Calculated properties

## H-Ge(111) surface with each top Ge atom singly terminated, etch step (*Ge)GeF3 + HF(g) + HF(g) → *GeH + GeF4(g) + HF(g) (HF breaking the last Ge-Ge back bond, with a second HF as the proton's relay; once the site has reacted with 2 HF), 1.25 nm² cell
r²SCAN+rVV10 results
remark: not checked against measurements; a better way to the gas may need less; may include the relief of strain in an etched pit; other bonds change too; the product probably lies well above its usual form
product desorption energy (total for both gas molecules): 0.56 eV

## hydroxylated α-Al2O3(0001) surface (15.3 bridging OH/nm²), etch step *Al + *OH + HF(g) + HF(g) → *Al-F + HF(g) + H2O(g) (HF turning OH into H2O, with a second HF as the proton's relay), 1.37 nm² cell
rev-vdW-DF2//r²SCAN+rVV10 results
remark: not checked against measurements; a better way to the gas may need less; a surface atom is also pulled from its site
ΔE_des for both gaseous products: 1.99 eV